First-principles data

| Compound | Symmetry | Case | Theory | Electronic dielectric constant with a scissor shift to the HSE06 band gap | Total (electronic + ionic) dielectric constant with the gap shifted to that of HSE06 |
|---|---|---|---|---|---|
| Ag2BeGeS4 | I-4 | - | PBEsol, with the gap widened to HSE06's | 6.2 | 9.0 |
| RbNa2NbO4 (rubidium sodium niobium oxide) | I-42m | - | PBEsol, with the gap widened to HSE06's | 2.6 | 6.5 |
| defect chalcopyrite CdAl2Te4 | - | - | PBEsol, with the gap widened to HSE06's | 7.0 | 9.7 |
| sulvanite-type copper tantalum telluride | - | - | PBEsol, with the gap widened to HSE06's | 8.6 | 9.0 |
| Ag4HfTe4 (silver hafnium telluride) | I-42m | - | PBEsol, with the gap widened to HSE06's | 7.5 | 8.6 |
| chalcopyrite silver aluminium sulfide | I-42d | - | PBEsol, with the gap widened to HSE06's | 5.1 | 7.6 |
| CaIn2P2 (calcium indium phosphide) | P63/mmc | - | PBEsol, with the gap widened to HSE06's | 10.2 | 18.4 |
| SrCa3O4 | Cmmm | carriers: electrons | PBEsol, with the gap widened to HSE06's | 3.4 | 19.6 |
| zircon-type ZrSiO4 | - | carriers: electrons | PBEsol, with the gap widened to HSE06's | 3.7 | 12.5 |
| Ba3ZnO4 (barium zinc oxide) | R-3c | - | PBEsol, with the gap widened to HSE06's | 3.8 | 33.3 |
| Ba2GeSe2S2 | Ama2 | - | PBEsol, with the gap widened to HSE06's | 5.0 | 11.6 |
| Bi2OS2 | P4/nmm | - | PBEsol, with the gap widened to HSE06's | 15.1 | 95.4 |